First-principles data

loss of one H atom from adsorbed NH3 to the Mo(110) surface, leaving NH2* and H*, at a bromine precoverage of 3.6 atoms per nm², cell cross-section 1.12 nm^2; r²SCAN+rVV10//rev-vdW-DF2 (remark: the same calculation in rev-vdW-DF2 missed its lab check on clean surfaces' barriers; any barrier to entering the layer is left out); energy of the transition state relative to the gas-phase reactant -0.43 eV
the reaction Ru(acac)3* → Ru(CH3C(O)CHC(CH2)O)(acac)2* + H* on Ru(0001) precovered with 7.5 H per nm², 1.59 nm² cell, acac: acetylacetonate; optB88-vdW//rev-vdW-DF2 (remark: the same calculation in rev-vdW-DF2 missed its lab check on clean surfaces' barriers; any barrier to entering the layer is left out); energy of the transition state relative to the gas-phase reactant -2.49 eV